amorphous SiOCN with 11% H (modelled as Si40O40N18C10H14), one N2 molecule, at one cell's bottleneck, in a ring of 8 Si, 1 C, 2 N and 5 O atoms, centred 2.14 Å from the nearest atom of the undisturbed glass, closest contact N to H 2.38 Å
functional: PBE0-D3(BJ) on r2SCAN+rVV10 geometries
remark: not checked against measurements; the glass is a bond-switching model; for the intact gas, which may also react with the glass
overall permeation barrier along the optimal minimum-energy path (MEP) through the glass, referenced to the isolated gas species: 0.31 eV
activation energy for diffusion, from the most stable site to the top of the easiest path through the glass: 0.58 eV

amorphous SiO2 with 4.1 OH per nm², reaction [C4H7O2]* + Hf(NMe2)4 → NMe2* + [C4H7O2]Hf(NMe2)3 (Hf(NMe2)4 = tetrakis(dimethylamido)hafnium) at a full inhibitor layer of butanoic acid (bound by nPrCOOH + OH* → C4H7O2* + H2O; 3.4 per nm²), 1.45 nm² cell, gas at 10 Pa
functional: transition-state theory on HSE06-D3(BJ)//r2SCAN+rVV10
remark: not checked against measurements; an unconfirmed saddle; one patch of a glass that a learned potential made; the slab has a lower form; with estimated vibrations
log10 of the surface reaction rate constant relative to the adsorbed state, k in s⁻¹, T = 250 °C: -5.6

HfZrO4 (P-1), Ta on Zr's site, an ordered alloy
functional: DD-RSH-CAM
remark: spin-orbit coupling matters here, and is left out; less sure for a partly filled d or f shell; this method missed its lab check
(1+/0) donor level above the valence band: 5.24 eV
(1+/0) donor level below the conduction band: 1.28 eV
(0/1-) acceptor level above the valence band: 5.81 eV
(0/1-) acceptor level below the conduction band: 0.70 eV

m-ZrO$_2$ (space group P21/c) with substitutional Al at 12.5% and Ti at 6.25% of cation sites plus charge-compensating vacancies at 3.12% of O sites, no applied stress, one SQS realization with cell contents Zr$_{26}$Al$_4$Ti$_2$O$_{62}$
functional: r2SCAN+rVV10
lattice parameter β of the monoclinic cell: 99.3 deg
V/N$_{cation}$: 34.23 Å³